Simulation summary

Compound	Case	Functional	Remark	Result
a-InGaZnO (In:Ga:Zn = 1:1:2)	O atom (neighbours Zn at 1.91 Å (which has 4 O), In at 2.05 Å (5 O), In at 2.26 Å (6 O)), pristine, quenched model 1, 1 eV broadening, energies calibrated against the measured ZnO peak	r2SCAN with half a core hole	not checked against measurements; a learned potential made the glass	maximum cross-section σ_max of the 1st of 5 O K-edge absorption peaks 0.79 Mb; absolute height of the 2nd of 5 peaks in the oxygen K-edge absorption spectrum 0.96 Mb; σ_abs at the 3rd of 5 O K-edge peaks 0.79 Mb; oxygen K-edge X-ray absorption cross section at peak 4 of 5 0.74 Mb; oxygen K-edge X-ray absorption cross section at peak 5 of 5 0.46 Mb
Cs adatom on suspended graphene containing a divacancy (DV)	-	HSE06+rVV10 on r2SCAN+rVV10 geometries	not checked against measurements	E_b for penetration through the sheet, from the landing site 8.19 eV
hafnon (HfSiO4)	silicon–oxygen divacancy, most stable configuration of each charge state	DFT-r2SCAN	the supercell may bias an open shell's anisotropy; not checked against measurements	biaxial strain coefficient of the formation energy ((001) plane, tensile strain positive) in charge state -3, Fermi energy at the valence-band maximum -86 meV/%; minimum ∂E_form/∂ε over orientations, uniaxial tension along [100] with lateral relaxation, charge state -3, Fermi level at E_v -41 meV/%; maximum strain derivative of the defect formation energy over orientations, uniaxial tension along [100], charge state -3, Fermi level at the VBM -40 meV/%
Ga-substituted 3C-SiC (F-43m, 0.926% of the Si sublattice, dopant concentration 4.5×10²⁰ cm⁻³)	periodic charge-neutral doping, pristine r2SCAN lattice constants, SOC not included	TASK on r2SCAN geometries	the same calculation in HSE06 missed its lab check	optical effective mass of the undoped host at the same hole concentration in the rigid-band approximation 0.649 m₀; bare plasma frequency ω_p of the pristine host under rigid-band p-type doping to the same carrier density 0.976 eV